Computed values

| Formula | System | Theory | Remark | eΦ at an adsorbate coverage of 13.0 per nm² [eV] | Mean Bader charge per adsorbate at 13.0 per nm² [e] |
|---|---|---|---|---|---|
| C/NiSi(111) adlayer system with atomic C on the mixed Ni/Si termination | lateral cell area: 1.16 nm² | rev-vdW-DF2 | the surface itself rearranges; at best metastable in rev-vdW-DF2 | 4.92 | -2.10 |